{"formula": "reaction Co(tmeda)Cl2* → Co(tmeda)Cl* + Cl* on Co/Si-terminated CoSi(100)", "case": "tmeda: tetramethylethylenediamine", "xc": "harmonic transition-state theory on r2SCAN+rVV10//rev-vdW-DF2", "remark": "the same calculation in rev-vdW-DF2 missed its lab check on barriers; the energy of spin polarization is rev-vdW-DF2's; the slab's lower magnetic state isn't used", "200 °C forward rate constant, log10(k/s⁻¹)": 10.7, "300 °C forward rate constant, log10(k/s⁻¹)": 11.2, "400 °C forward rate constant, log10(k/s⁻¹)": 11.4}
{"formula": "reaction Ru(PhEt)(chd)* + O* → Ru(cyclo[CH2CHCHCHCHCH])(PhEt)* + OH* on Ru(10-15)", "case": "PhEt: ethylbenzene, chd: 1,3-cyclohexadiene", "xc": "harmonic transition-state theory on rev-vdW-DF2", "remark": "this method missed its lab check on barriers; a bond is so stretched that an adsorbate may be little more than its pieces; the barrier may be far too high, as the path may not begin at the reactant's lowest pose", "base-10 logarithm of the per-site forward rate constant in s⁻¹ at 200 °C and unit coverages": -1.2, "base-10 logarithm of the per-site forward rate constant in s⁻¹ at 300 °C and unit coverages": 1.3, "base-10 logarithm of the per-site forward rate constant in s⁻¹ at 400 °C and unit coverages": 3.0}
{"formula": "reaction Al(CH3)2(Cp)* → Al(CH3)(Cp)* + CH3* on Al-terminated θ-CuAl2(001)", "xc": "harmonic transition-state theory on optB88-vdW//rev-vdW-DF2", "remark": "the same calculation in rev-vdW-DF2 missed its lab check on barriers", "200 °C forward rate constant, log10(k/s⁻¹)": 12.6, "300 °C forward rate constant, log10(k/s⁻¹)": 12.7, "400 °C forward rate constant, log10(k/s⁻¹)": 12.8, "log10 of the reaction probability per gas-surface collision at 300 °C": 0.0}
{"formula": "the reaction CH3C(CH2)(CH3)N* → CH3C(CH3)N* + CH2* on Mo(111)", "xc": "harmonic transition-state theory on optB88-vdW//rev-vdW-DF2", "remark": "the same calculation in rev-vdW-DF2 missed its lab check on barriers", "200 °C forward rate constant, log10(k/s⁻¹)": 5.9, "300 °C forward rate constant, log10(k/s⁻¹)": 7.2, "400 °C forward rate constant, log10(k/s⁻¹)": 8.1, "300 °C reverse rate constant per site at unit coverages, log10(k/s⁻¹)": 4.4}
{"formula": "bond scission of adsorbed SiH₂Cl that gives SiH₂* and Cl* on rhodium (211)", "xc": "harmonic transition-state theory on optB88-vdW//rev-vdW-DF2", "remark": "the same calculation in rev-vdW-DF2 missed its lab check on barriers; a bond is so stretched that an adsorbate may be little more than its pieces", "200 °C forward rate constant, log10(k/s⁻¹)": 11.9, "300 °C forward rate constant, log10(k/s⁻¹)": 12.0, "400 °C forward rate constant, log10(k/s⁻¹)": 12.0}
{"formula": "the reaction CH3* → CH2* + H* on Al/Sc-terminated Al3Sc(111)", "xc": "harmonic transition-state theory on r2SCAN+rVV10//rev-vdW-DF2", "remark": "the same calculation in rev-vdW-DF2 missed its lab check on barriers", "200 °C forward rate constant, log10(k/s⁻¹)": 3.5, "300 °C forward rate constant, log10(k/s⁻¹)": 5.1, "400 °C forward rate constant, log10(k/s⁻¹)": 6.3, "300 °C reverse rate constant per site at unit coverages, log10(k/s⁻¹)": 1.3}
{"formula": "reaction Al(CH3CH(CH2)CH3)(Me-amd)* → Al(Me-amd)* + CH3CH(CH2)CH3* on Al-terminated RuAl(100)", "case": "Me-amd: N,N'-dimethylacetamidinate", "xc": "harmonic transition-state theory on RPBE//rev-vdW-DF2", "remark": "the barrier may be far too high, as the path may not begin at the reactant's lowest pose", "200 °C forward rate constant, log10(k/s⁻¹)": 0.7, "300 °C forward rate constant, log10(k/s⁻¹)": 3.1, "400 °C forward rate constant, log10(k/s⁻¹)": 4.7, "300 °C reverse rate constant per site at unit coverages, log10(k/s⁻¹)": 5.6}
{"formula": "CH₃NH₂(ads) → CH₂NH₂(ads) + H(ads) on NiAl(110) with mixed Al/Ni termination", "xc": "harmonic transition-state theory on RPBE//rev-vdW-DF2", "200 °C forward rate constant, log10(k/s⁻¹)": -3.6, "300 °C forward rate constant, log10(k/s⁻¹)": -0.9, "400 °C forward rate constant, log10(k/s⁻¹)": 1.1, "300 °C reverse rate constant per site at unit coverages, log10(k/s⁻¹)": 6.3, "log10 of the reaction probability per gas-surface collision at 300 °C": -13.5}